DFT results

ωB97M-V//r²SCAN+rVV10 run on α-cristobalite SiO2(101) with 4.9 single silanols per nm², etch step (*O)3SiF + HF(g) + H2O(g) → (*O)2SiF2 + *OH + H2O(g) (HF breaking the Si-O back bond, with H2O as the proton's relay), 1.63 nm² cell (remark: not checked against measurements) finished: co-adsorption energy of both molecules before reaction (negative if bound) = -1.19 eV, reaction energy (from the separated reactants to the separated products) = 0.15 eV, reaction energy (from the separated reactants to the separated products, at the best site found) = -0.42 eV, reaction energy (from the separated reactants to the adsorbed products, before desorption) = -0.37 eV